Computed values

The reaction O-H* + InMe3 → O-InMe2* + CH4 (first ligand exchange) on α-cristobalite SiO₂ (101) bearing 2.4 Me3SiO groups/nm² and 2.4 OH/nm² (lateral cell size 1.63 nm²) was studied in HSE06-D3(BJ)//r²SCAN+rVV10 with a CCSD(T) cluster correction (remark: not checked against measurements), where its reactant adsorption energy (negative if bound) equals -0.73 eV, its E(separated products) − E(separated reactants) equals -1.18 eV, its ΔE (separated reactants → adsorbed products, before desorption) equals -1.42 eV and its desorption energy of the gas-phase product equals 0.23 eV.